crystal & space group & system & method & remark & result \\
\hline
monoclinic HfO2 & P21/c & Sc on Hf's site next to Ta on Hf's site, charge -1, spin 1/2, about C1 symmetry, nucleus: O with 1 Ta at 2.02 Å and 2 Hf at 2.07 to 2.12 Å, 2.02 Å from the atom with the most spin & HSE06 & - & isotropic ¹⁷O hyperfine coupling a 4.01 MHz; axial ¹⁷O hyperfine coupling b (A∥ = a + 2b) -3.33 MHz; net spin on the atom (in its Voronoi cell) 0.035 electrons; net s spin on the atom (in its PAW sphere) -0.001 electrons; net p spin on the atom (in its PAW sphere) 0.002 electrons \\
ordered Hf0.5Zr0.5O2 & Pc & S_O defect, polar orthorhombic phase, Hf and Zr in alternate (001) planes, charge +3, spin 1/2, on the O site with 2 Hf and 1 Zr at a mean 2.11 Å, about C1 symmetry, nucleus: O with 2 Hf at 2.01 to 2.14 Å and 2 Zr at 2.23 to 2.33 Å, 4.15 Å from the atom with the most spin & r²SCAN on HSE06 geometries & this charge is never the stable one; in a test radical the isotropic part was over 25% off the all-electron value & isotropic ¹⁷O hyperfine coupling a -5.42 MHz; axial ¹⁷O hyperfine coupling b (A∥ = a + 2b) -3.37 MHz \\
monoclinic zirconium dioxide & - & Hf_Zr–C_O center, charge +3, spin 1/2, on the O site with 3 Zr at a mean 2.09 Å, about C1 symmetry, nucleus: O with 4 Zr at 2.10 to 2.32 Å, 4.22 Å from the atom with the most spin & PBEsol on HSE06 geometries & - & isotropic ¹⁷O hyperfine coupling a -6.03 MHz; axial ¹⁷O hyperfine coupling b (A∥ = a + 2b) -2.40 MHz; quadrupole coupling eQVzz/h of ¹⁷O 0.62 MHz; net spin on the atom (in its Voronoi cell) 0.017 electrons \\
corundum (aluminum oxide) & - & Rh_Al defect, charge +1, spin 1/2, about C1 symmetry, nucleus: O with 3 Al at 1.89 to 2.05 Å and 1 Rh at 1.98 Å, 1.98 Å from the atom with the most spin, mean of 2 alike & HSE06 & - & isotropic ¹⁷O hyperfine coupling a -1.81 MHz; axial ¹⁷O hyperfine coupling b (A∥ = a + 2b) -4.94 MHz; quadrupole coupling eQVzz/h of ¹⁷O -4.31 MHz; field-gradient asymmetry η 0.82; net spin on the atom (in its Voronoi cell) 0.020 electrons; net p spin on the atom (in its PAW sphere) 0.014 electrons \\
β-Ga2O3 & C2/m & Ca on Ga's site next to F on O's site, charge +1, spin 1/2, on the O site with 3 Ga at a mean 1.91 Å and the Ga site with 6 O at a mean 2.00 Å, about C1 symmetry, nucleus: O with 3 Ga at 1.84 to 1.97 Å, 2.79 Å from the atom with the most spin & HSE06 & - & isotropic ¹⁷O hyperfine coupling a -13.7 MHz; axial ¹⁷O hyperfine coupling b (A∥ = a + 2b) -11.4 MHz; quadrupole coupling eQVzz/h of ¹⁷O 4.16 MHz; field-gradient asymmetry η 0.48; net spin on the atom (in its Voronoi cell) 0.064 electrons; net s spin on the atom (in its PAW sphere) 0.002 electrons \\
bixbyite indium(III) oxide & Ia-3 & Mg_In–Hf_In center, charge +1, spin 1/2, on the In site with 6 O at a mean 2.18 Å and the In site with 6 O at a mean 2.19 Å, about C1 symmetry, nucleus: O with 1 Mg at 2.18 Å and 2 In at 2.19 to 2.29 Å, with the most spin & HSE06 & - & isotropic ¹⁷O hyperfine coupling a -43.4 MHz; axial ¹⁷O hyperfine coupling b (A∥ = a + 2b) -117 MHz; quadrupole coupling eQVzz/h of ¹⁷O -13.7 MHz; field-gradient asymmetry η 0.14; net spin on the atom (in its Voronoi cell) 0.783 electrons; net s spin on the atom (in its PAW sphere) 0.011 electrons \\